Calculated properties

CH3CN adsorbed on Al/Ni-terminated NiAl(110) was studied in rev-vdW-DF2, where its ΔE_ZPE upon adsorption equals 0.02 eV, its net QTAIM charge on the adsorbate equals -1.48 e, its work function shift on adsorption at 1 adsorbate per 0.94 nm² equals -0.45 eV and its largest harmonic frequency of the adsorbed species equals 3023 cm-1. An ordered monolayer of the alkyne C6H10 (R-C≡CH → RCC* + ½ H2, R = butyl) on bare W(110) (4.04 molecules per nm², 2 per cell) was studied in rev-vdW-DF2 (remark: not checked against measurements), where its per-molecule reaction energy ΔEr (from the uncoated surface and gaseous reactant, ΔEr < 0 favorable) equals -3.95 eV, its SAM formation energy per area vs the unfunctionalized surface and gas-phase precursor (favorable when negative) equals -16.0 eV/nm² and its bare-surface work function Φ0 equals 5.07 eV. Within r²SCAN + Boltzmann transport with a constant mean free path, AlB2-type tantalum diboride (space group P6/mmm, #191) (r2SCAN structure) (remark: this method missed its lab check) is found to have a Hall carrier density at 295 K from the absolute value of the average Hall coefficient of 5.53 ×10²² cm⁻³ and a μH(295 K) per nm of mean free path of 1.97 cm2/V·s. wurtzite-structure GaN with 41.7% of its cation sites occupied by Gd (stress-free, one quasi-random Ga28Gd20N48 cell) was studied in r2SCAN (remark: not checked against measurements), where its c-axis longitudinal acoustic velocity with piezoelectric stiffening equals 5.53 km/s.